Formula & Case & Functional & Remark & Thermochemical onset at 0 K [eV] \\
\hline
gas-phase dissociative electron attachment e⁻ + IrCp(CO)(NCMe) → IrCp(CO)⁻ + MeCN & NCMe: acetonitrile & r²SCAN-D4//ωB97X-D3(BJ) & not checked against measurements & 0.26 \\